First-principles data

* a free-standing (111) film of 5 cation layers cut from polar orthorhombic (Pca21) HfO2, polar axis c, with 3 H2O taken up on each face and 1 × (H⁺ taken off on the positive face and H⁺ added on the negative face) per 45 Å² cell: one-shot HSE06 on r²SCAN+rVV10 orbitals and geometries (remark: not checked against measurements; sensitive to the arrangement of H) Δ(E_vac − E_VBM) relative to the bare film (bulk VBM, mean of the two faces) -0.83 eV